Q: What does r2SCAN+rVV10 give for LaI4 [P-1]?
A: The mean La Bader volume is 22.6 Å3 and the mean I Bader volume is 47.0 Å3.

Task: estimate the r2SCAN+U+rVV10 result for MnF4 [Pnma].
Answer: net magnetization 0.00 Bohr magnetons per atom